Simulation summary

r²SCAN predicts that the calcium cobalt nitride CaCo2N2 (space group I4/mcm) (remark: doubtful: the cell is unstable against strain in DFT) has an elastic stiffness c11 of 134.6 GPa, an elastic stiffness c12 of 484.4 GPa, an elastic stiffness c13 of 27.10 GPa, an elastic stiffness c33 of 87.01 GPa and an elastic stiffness c44 of 2.92 GPa.
DFT-LDA predicts that Ge_i^0 in ordered GeS0.375Se0.625 (space group P1) (32-atom cell, chemical potentials of the pure elements) (remark: doubtful: it includes the strain energy of another functional's geometry) has a formation energy of 1.46 eV.
HSE12 predicts that the (100) surface of LaSnSe (space group P4/nmm) (8.4 Å film) (remark: doubtful) has a computed lowest direct bandgap of 0.513 eV.
HSE predicts that the (100) surface of tantalum nickel phosphide TaNiP (space group Pnma) (12.1 Å thick) has a computed band-gap energy of 0.00 eV.